Simulation summary

Formula, Symmetry, System, Theory, Remark, Result
extra C atom at an interstitial site in an Ru(0001)/a-Al2O3/Ru(0001) sandwich, -, "1.1 angstrom from the electrode's outer atomic plane at interface no. 1, 10.5×10¹³ per square centimetre", LAK, one site in one model, number of electrons transferred from the defect to the electrode (Bader) -0.67; Bader charge on C -0.74 e
"initially bare α-MoO3(010), after replacing 3.1 O per nm² by S", -, cell area 1.29 nm², r²SCAN+rVV10, the slab may be too thin, "initial mean Bader charge of surface Mo later bonded to 1 added S 2.80 e; mean QTAIM (Bader) atomic charge of surface Mo in the modified surface, 1 added S attached 2.47 e; ⟨d(Mo–O)⟩ of the intact back bonds before modification for surface Mo bonded to 1 of the added S atoms 1.952 angstrom; average backbond length to O after the modification for surface Mo bound to 1 of the added S (intact backbonds only) 1.950 angstrom"
barrier-top configuration for B diffusion into stepped Ir(211), -, "boron coverage 1.4 nm⁻², connecting the most favorable sites at most 2.15 Å and 2.15–4.3 Å beneath the surface", rev-vdW-DF2, -, maximum host-atom displacement Δr_max 1.05 angstrom; host deformation energy 3.12 eV
Ti(N(CH3)2)2Cl2 adsorbed on Si-terminated C54-TiSi2(111) precovered with 3.7 N(CH3)2 per nm², -, A = 1.36 nm², optB88-vdW//rev-vdW-DF2, the same calculation in rev-vdW-DF2 missed its lab check on clean surfaces; it binds differently on the clean surface, "change in adsorbate binding energy from the clean surface (positive = weakened, negative = strengthened) 1.14 eV"
amorphous ternary oxide containing indium and gallium in a mole ratio of 1 to 1, -, "O atom (bonded to 1 In and 2 Ga; 3.04 Å from the defect) at interstitial H (charge -1; as a hydroxyl; nearest metals Ga at 2.4 Å, In at 2.5 Å, In at 2.6 Å, Ga at 3.1 Å and In at 3.2 Å)", HSE06 on r²SCAN geometries, "such values missed their lab check; a learned potential made the glass; metals trap two of the electrons, and in HSE06 such forms are almost never as stable as charge +1; includes a lasting rearrangement of the glass", electric quadrupole coupling constant C_Q of the O-17 nucleus 4.88 MHz
amorphous 1:1:4 indium-gallium-zinc oxide, -, "O atom (bonded to 4 Zn; 2.62 Å from the defect) at an O vacancy holding one H (charge -1; as H on metal; the missing O was bonded to 1 In and 2 Zn; nearest metals Zn at 1.6 Å, Zn at 1.8 Å, In at 1.8 Å, Zn at 2.8 Å and In at 2.9 Å)", r²SCAN, "not checked against measurements; a learned potential made the glass; metals trap two of the electrons, and in HSE06 such forms are almost never as stable as charge +1; without the cell's charged background, about 0.2 eV higher per unit of positive charge; with the core hole its sign may differ", "ΔEB(O 1s, initial state) with respect to the pristine-film O average -0.57 eV; initial-state O 1s core-level shift (CLS) from the same atom's binding energy in the pristine structure -0.21 eV"
excess carbon atom in a-MoN, -, "in one cell, at the highest saddle of the easiest endless path, with nearby atoms Mo 1.91, N 1.95, Mo 2.07, Mo 2.22 Å away, without zero-point energy", r²SCAN, "not checked against measurements; the glass itself settled at a saddle, which makes this unsure; for H in metallic glasses such barriers are mostly above the measured ones; a learned potential made the glass", permeation activation energy per atom relative to diamond 2.84 eV; activation energy for diffusion 2.94 eV
an O vacancy in amorphous In-W oxide (In:W = 5:1), -, mean over 3 sites with 1 In around the O site, HSE, a learned potential made the glass; not checked against measurements, "smallest single-jump barrier for the vacancy to move, charge +2 0.74 eV"
α-Ga2O3 (R-3c) with Ce/(Ce+Ga) = 3.12% (1.3×10²¹ cm⁻³), -, "neutral dopants on a regular lattice, r2SCAN cell of the dopant-free crystal, SOC off", LAK on r²SCAN geometries, "not checked against measurements; dopant states pin the Fermi level, so the carrier count is an estimate", impurity potential seen by electrons 1.31 eV from EC at a crystal momentum transfer of 0.70 Å⁻¹ (rms matrix element × V_cell) 54 eV Å³
H_i near Al2O3/In-terminated InAs(001), -, "0.1 Å into the amorphous Al2O3 from interface 2, the lower cation-terminated (001) face of InAs against Al2O3, bonded to 1 O at charge +1, bonded to 1 O at charge -1", HISS, "one site in one model; includes a wider rearrangement of the stack; the H stays a proton, with its electrons on the stack's own atoms; a charge may be bound only by the small cell; an unsure charge correction; the same calculation in HSE06 missed its lab check", U_eff (q = 0) -0.05 eV
quartz (SiO2), P3_221, "complex of Ga substituting for Si and a Li interstitial defect, charge +1, spin 1/2, about C1 symmetry, nucleus: Si with 4 O at 1.60 to 1.64 Å, 3.8 Å from the atom with the most spin", HSE, "HSE06, which gave the structure, may spread the hole too far; the isotropic part lacks core polarization", ²⁹Si principal hyperfine coupling constant (smallest in magnitude) 2.92 MHz; ²⁹Si A-tensor principal component of second-largest magnitude 4.18 MHz; ²⁹Si HF tensor principal value Aii (largest in magnitude) 4.27 MHz
amorphous 2:3:1 indium-gallium-zinc oxide, -, "Ga atom (bonded to 5 O at 1.89 to 2.02 Å), pristine, quenched model 3", r²SCAN with semicore states, such values missed their lab check; a learned potential made the glass, NQCC C_Q for Ga-71 16.1 MHz
"diamond(100)-(2×1), with one H on each dimer atom, after adsorbing 2.0 O per nm²", -, "reaction O(g) → O(surface), 1.01 nm² cell", rev-vdW-DF2//r²SCAN+rVV10, "r2SCAN+rVV10 missed its lab check on metals; a rebuilt layer, which a real surface needn't reach", "cumulative average reaction energy up to this coverage, starting from zero -4.82 eV"
amorphous ternary oxide containing indium and gallium in a mole ratio of 2 to 1, -, "Ga atom (bonded to 6 O at 1.86 to 2.17 Å), pristine, quenched model 8", r²SCAN with semicore states, such values missed their lab check; a learned potential made the glass, NQCC C_Q for Ga-71 -28.0 MHz
amorphous 2:1:2 indium-gallium-zinc oxide, -, "O atom (bonded to 2 In and 2 Ga; 3.90 Å from the defect) at an O vacancy holding two H (charge +2; as one H on metal and a hydroxyl; the missing O was bonded to 2 In and 1 Zn; nearest metals In at 1.8 Å, Zn at 2.5 Å, Zn at 2.7 Å, In at 2.8 Å and Zn at 3.2 Å)", HSE06 on r²SCAN geometries, "such values missed their lab check; a learned potential made the glass; the structure isn't a minimum in HSE06; includes a lasting rearrangement of the glass; the sign means little, as η is near 1", electric quadrupole coupling constant C_Q of the O-17 nucleus -1.47 MHz
rutile TiO2 with 2 Al for Ti and 1 O vacancy in 8 formula units, -, "lowest arrangement found, (110) film strained 50% of the way to the lattice of IrO2, space group Cm, the ideal rutile cell's axes a ≤ b", DFT-LDA, not checked against measurements; the film keeps a shear from its dopants' order; undoped rutile TiO2 comes out much too soft; includes local shifts around the defects, ionic polarization P_ion (nominal charges) 14.3 μC/cm²
4H-SiC, -, "complex of a C self-interstitial and a F interstitial defect, lowest-energy structure taken separately for each charge", r²SCAN, the spin is unsure; not checked against measurements, "(-1/-2) CTL above the VBM 2.14 eV; dε(-1/-2)/dP, referenced to the VBM 4 meV/GPa; pressure coefficient of EC − ε(-1/-2) -1 meV/GPa"
the reaction cyclo[CH2CH2CH2CH2CH2CH2CH2CH2]* → cyclo[CH2CH2CH2CH2CH2CH2CH2CH]* + H* on Pt(111), -, -, rev-vdW-DF2, this method missed its lab check, "barrier height from the adsorbed reactant to the transition state 0.69 eV; transition-state level on the energy profile, with the gas-phase reactant as zero -0.15 eV"
Si–O bond cleavage in SiF3-OSiH3 (a cluster model of SiO2) by HF in aqueous solution, -, "1 M etchant, 4 more waters treated explicitly, associative channel", r²SCAN-D4/SMD//B3LYP-D4, this method missed its lab check, ΔG of the product complex vs. separated reactants (25 °C) -8.9 kJ mol⁻¹
Cl on O's site in amorphous Ga-Zn oxide (Ga:Zn = 2:1), -, "mean over sites, Fermi level at the conduction band minimum, against ½Cl2 and ½O2", r²SCAN, a learned potential made the glass; not checked against measurements, "E_form, charge state +1 2.17 eV"
amorphous In-Ga-Zn oxide (In:Ga:Zn = 2:2:1), -, "O atom (neighbours Ga at 1.84 Å (which has 4 O), In at 2.11 Å (5 O), In at 2.22 Å (5 O)), defect-free, quenched sample 6, 1 eV broadening, energy scale calibrated to ZnO's measured peak", r²SCAN with a full core hole, such values missed their lab check; a learned potential made the glass, O K-edge XANES onset energy at σ = 0.25 Mb 531.70 eV; center of gravity of the O K-edge absorption from 528 to 548 eV 538.22 eV; position of the 1st of 3 absorption peaks at the O K edge 534.0 eV; O K-edge photoabsorption peak location (no. 2 of 3) 537.7 eV; photon energy at the 3rd of 3 O K-edge absorption maxima 544.3 eV
AlNi, Pm-3m, "random distribution of Ti on the Al sublattice, concentration 12% on the aluminum sublattice, 6.1 per 100 sites overall", r²SCAN on PBEsol geometries, -, rough proportion of the projected density of states (PDOS) at the Fermi energy due to nickel 81 %; rough proportion of the projected density of states (PDOS) at the Fermi energy due to aluminum 6 %; rough proportion of the projected density of states (PDOS) at the Fermi energy due to titanium 13 %
NiSi, Pnma, "pair of substitutional As on the Si site and off-centre substitutional O on the Ni site, MnP-type structure, 96-site supercell", PBEsol on rescaled r²SCAN geometries, not checked against measurements; may include binding to the vacancy beside O, maximum binding energy among the configurations examined (attraction positive) 0.495 eV
bare α-Al2O3(1-102), -, "etch step *OH + *OH → *O + H2O(g) (H2O forming from OH and a neighbouring OH; once the site has reacted with 2 HBr), 1.22 nm² cell", transition-state theory on rev-vdW-DF2//r²SCAN+rVV10, not checked against measurements; the initial surface may have a lower form; the products lie above the transition state, log10 of the first-order rate constant (s⁻¹) for crossing the reaction barrier at 25 °C -8.8; log10 of the first-order rate constant (s⁻¹) for crossing the reaction barrier at 250 °C 0.8; log10 of the first-order rate constant (s⁻¹) for crossing the reaction barrier at 600 °C 5.9
amorphous ternary oxide containing indium and zinc in a mole ratio of 5 to 1, -, "O atom (bonded to 3 In; 3.00 Å from the defect) at an O vacancy (charge +2; the missing O was bonded to 4 In; nearest metals In at 2.4 Å, In at 2.4 Å, In at 2.5 Å, In at 2.6 Å and Zn at 3.7 Å)", r²SCAN, "not checked against measurements; a learned potential made the glass; without the cell's charged background, about 0.2 eV higher per unit of positive charge; with the core hole its sign may differ", "ΔEB(O 1s, initial state) with respect to the pristine-film O average -0.38 eV; initial-state O 1s core-level shift (CLS) from the same atom's binding energy in the pristine structure 0.17 eV"
beta-Ga2O3, C2/m, "Al on Ga's site next to Ca on Ga's site, charge +1, spin 1, on the Ga site with 6 O at a mean 2.00 Å and the Ga site with 6 O at a mean 2.00 Å, about C1 symmetry, nucleus: O with 2 Ga at 1.87 to 1.88 Å and 1 Al at 1.90 Å, 5.41 Å from the atom with the most spin", HSE, -, ¹⁷O Fermi contact term -8.36 MHz; uniaxial hyperfine constant b of the oxygen-17 nucleus (A∥ = a + 2b) -7.07 MHz; electric quadrupole interaction constant eQV_zz/h of O-17 5.76 MHz; quadrupole asymmetry parameter 0.11; integrated spin magnetization in the atom's Voronoi volume 0.080 electrons; atomic s spin population ρs (PAW sphere) 0.003 electrons
amorphous InGaZnO4 of low density (4.75 g/cm³), -, "In atom (bonded to 6 O; to 5 O without the defect; 2.99 Å from the defect) at interstitial H (charge -1; as a hydroxyl; nearest metals Zn at 2.6 Å, Zn at 2.7 Å, In at 3.0 Å, Ga at 3.5 Å and In at 3.8 Å)", r²SCAN, "such values missed their lab check, which had only other elements; a learned potential made the glass; the structure isn't a minimum in HSE06; metals trap two of the electrons, and in HSE06 such forms are almost never as stable as charge +1; includes a lasting rearrangement of the glass", C_Q(¹¹⁵In) -290 MHz; η (EFG) 0.83
ZrHfO4, Pc, "complex of Ta substituting for Hf and a H interstitial defect, net spin moment: 1 μB for charge +1, 0 μB for charge 0, metastable defect configuration for charge +1", HISS, one charge is never the lowest (negative U); a lower electronic state was found; such values missed their lab check, optical ionization energy (vertical) for electron detrapping from charge 0 5.54 eV
gaseous TaHCl, -, name: chlorohydridotantalum, binary-encounter-Bethe (BEB) theory on G0W0 levels//ωB97X-D3(BJ), not checked against measurements; a ground state's spin is unsure, total EI cross section (50 eV) 10.1 Å²; total EI cross section (70 eV) 10.2 Å²; total EI cross section (100 eV) 9.54 Å²; total EI cross section (200 eV) 7.21 Å²; total EI cross section (500 eV) 4.09 Å²; total EI cross section (1000 eV) 2.45 Å²
BAs, F-43m, "stretched along [210], otherwise unconstrained", r²SCAN, -, elastic strain energy per atom under a tensile strain of 1% 1.3 meV per atom; elastic strain energy per atom under a tensile strain of 2.5% 7.7 meV per atom; elastic strain energy per atom under a tensile strain of 5% 29.5 meV per atom; elastic strain energy per atom under a tensile strain of 7.5% 63.8 meV per atom; elastic strain energy per atom under a tensile strain of 10% 108.8 meV per atom; elastic strain energy per atom under a tensile strain of 12.5% 162.7 meV per atom
Rh(acac)(CO)2* → Rh(CO)2* + acac* on Rh(111)/CH3 (6.4 CH3 per nm²), -, "1.57 nm² cell, acac: acetylacetonate", harmonic transition-state theory on optB88-vdW//rev-vdW-DF2, "the same calculation in rev-vdW-DF2 missed its lab check on clean surfaces' barriers; DFT didn't follow the whole path; may be too fast, as any rise to the separated fragments isn't counted", log10 k_fwd (s⁻¹) at 200 °C -19.6; log10 k_fwd (s⁻¹) at 300 °C -14.2; log10 k_fwd (s⁻¹) at 400 °C -10.4
rhombohedral perovskite AlLaO3, -, "complex of Mg substituting for Al and a H interstitial defect, lowest-energy structure taken separately for each charge", HSE, "rough, as the host's stress is far from linear; not checked against measurements", "CTL (0/-2) referenced to the valence band edge, cell volume changed hydrostatically by -1.5% 4.514 eV; CTL (0/-2) referenced to the valence band edge, cell volume changed hydrostatically by +1.5% 4.418 eV; Fermi level above EV at which the stable charge state changes between 0 and -2, with +2% biaxial strain in the (001) plane 4.319 eV; (0/-2) charge transition level above the VBM at -1% strain under uniaxial stress along [100], most favorable defect orientation 4.377 eV"